Within r2SCAN, Pt2Ag2Au5 [P-1] is found to have a formation energy per atom of -0.03 eV atom⁻¹.

Ag13Au2 [P-1] was studied in r2SCAN, where its formation energy per atom equals -0.03 eV atom⁻¹.

SrMg2ZnGe [I4mm] was studied in r2SCAN, where its formation energy per atom equals -0.40 eV atom⁻¹.

Within r²SCAN+U, Cs2VOF4·H2O [C2/c] is found to have a formation energy per atom of -2.51 eV atom⁻¹.

Cs3Pb2NpS6 [C2/m] was studied in r²SCAN+rVV10, where its formation energy per atom equals -1.29 eV atom⁻¹.

Within r²SCAN+rVV10, K8H3Br4Cl [R-3m] is found to have a formation energy per atom of -1.36 eV atom⁻¹.

Y3Mg3IrCuAl [P-6] was studied in r2SCAN, where its formation energy per atom equals -0.43 eV atom⁻¹.

Ta2Pd9Au [P4/mmm] was studied in r2SCAN, where its formation energy per atom equals -0.40 eV atom⁻¹.

Within r2SCAN, C15 NpFe2 [Fd-3m] is found to have a formation energy per atom of 0.02 eV atom⁻¹.

Ba3Yb2O5Cl2 [I4/mmm] was studied in r2SCAN, where its formation energy per atom equals -3.17 eV atom⁻¹.

Within r²SCAN+rVV10, C3H7KN8O4 [P-1] is found to have a formation energy per atom of -0.42 eV atom⁻¹.

La3Sb2O [Pnma] was studied in r²SCAN+rVV10, where its formation energy per atom equals -2.06 eV atom⁻¹.

Within r2SCAN, AgScTe2O8 [Cmmm] is found to have a formation energy per atom of -1.42 eV atom⁻¹.

Sc6RuTe2 [P-62m] was studied in r2SCAN, where its formation energy per atom equals -0.79 eV atom⁻¹.

Within r2SCAN, Ca2Ga2Al5 [P4/mmm] is found to have a formation energy per atom of -0.26 eV atom⁻¹.

Within r2SCAN, Ca2IrC [P4/mmm] is found to have a formation energy per atom of -0.32 eV atom⁻¹.

Within r²SCAN+rVV10, Sr2GaSnP [P21/m] is found to have a formation energy per atom of -0.91 eV atom⁻¹.

Within r²SCAN+rVV10, C15H11F3N2O2Pd [Cc] is found to have a formation energy per atom of -0.30 eV atom⁻¹.

Within r2SCAN, LiFePt6 [Fm-3m] is found to have a formation energy per atom of -0.39 eV atom⁻¹.

Within r2SCAN, Au5Ga2Ge2 [C2/m] is found to have a formation energy per atom of -0.02 eV atom⁻¹.

Sc2VRh5B2 [P4/mbm] was studied in r2SCAN, where its formation energy per atom equals -0.82 eV atom⁻¹.

Within r2SCAN, FeAu2 [C2/m] is found to have a formation energy per atom of 0.05 eV atom⁻¹.

Within r2SCAN, LaPd2SnAs [P4/nmm] is found to have a formation energy per atom of -0.93 eV atom⁻¹.

Within r2SCAN, Cr3PtP4 [Pm] is found to have a formation energy per atom of -0.50 eV atom⁻¹.

LiRhGa5 [P4/mmm] was studied in r2SCAN, where its formation energy per atom equals -0.36 eV atom⁻¹.

Pt5GaBi [P4/mmm] was studied in r2SCAN, where its formation energy per atom equals -0.27 eV atom⁻¹.

Within r2SCAN, Sc2Zr4Ge3C3 [C2/c] is found to have a formation energy per atom of -0.87 eV atom⁻¹.

Mg2Ir3PdSi4 [P-4m2] was studied in r2SCAN, where its formation energy per atom equals -0.66 eV atom⁻¹.

K4PuO6 [R-3c] was studied in r2SCAN, where its formation energy per atom equals -2.00 eV atom⁻¹.

BaAg2TeSe4 [I222] was studied in r²SCAN+rVV10, where its formation energy per atom equals -0.57 eV atom⁻¹.

NdAl2Ge2 [P-3m1] was studied in r2SCAN, where its formation energy per atom equals -0.52 eV atom⁻¹.

NiPt2Zn [I4/mmm] was studied in r2SCAN, where its formation energy per atom equals -0.38 eV atom⁻¹.